| crystal | symmetry | case | method | lowest Γ-point phonon frequency excluding acoustic modes (imaginary reported as negative) [cm-1] |
|---|---|---|---|---|
| A15 Ta3Au | Pm-3n | +0.5% biaxial strain in the (001) plane | GGA-PBEsol | 71.30 |